Simulation summary

Crystal & Space group & Method & Remark & E_f [eV atom⁻¹] & expt. \\
\hline
TaCr5 & Cmmm, orthorhombic & DFT-r2SCAN & doubtful: a missing or small moment may come from starting with too little spin, or none & 0.29 & - \\
IrCo3Al4 & P4/mmm, tetragonal & PET-OMat-S (machine-learned potential) & - & -0.69 & - \\
Ir4Mg3Si & I4/mmm, tetragonal & DFT-HSE06 & - & -0.62 & - \\
CaBiSeS & R3m, rhombohedral & BEEF-vdW & - & -0.99 & - \\
Hf5C4S & R-3m, rhombohedral & DFT-HSE06 & - & -1.18 & - \\
Y3CoZn2 & P4/mmm, tetragonal & MS-B86bl & - & -0.33 & - \\
Cu2In & C2/m & MACE-MPA-0 (machine-learned potential) & doubtful: it relaxed to a cell whose proportions differ from the given one's by over 8% & 0.07 & Cu2In (η, P63/mmc): formation enthalpy = -24 kJ/mol, or -0.0829 eV/atom \\
Ca4Cu3Zn & Pmm2 & DFT (LDA) & doubtful: it includes the strain energy of another functional's geometry & -0.13 & - \\
MnNi3Se2S2 & Cmm2, orthorhombic & DFT-HSE06 & doubtful: it includes the strain energy of another functional's geometry & -0.18 & - \\
SnTe3 & P4/nmm, tetragonal & PET-OMAD-S (machine-learned potential) & - & -0.12 & - \\
Pt2PdSe6 & P-31c & optB88-vdW & doubtful: it includes the strain energy of another functional's geometry & -0.31 & - \\
W5Cu & P4/mmm & DFT-r2SCAN & - & 0.22 & - \\
NbWZr2S8 & P3m1, trigonal & rVV10 & - & -1.21 & - \\
Cd6SnS3Se4 & Cm, monoclinic & TM & doubtful: it includes the strain energy of another functional's geometry & -0.55 & - \\
ZnSnSSe & P63mc & MS0 & doubtful: it includes the strain energy of another functional's geometry & -0.39 & - \\
BaSrAgP & F-43m, cubic & AM05 & - & -0.68 & - \\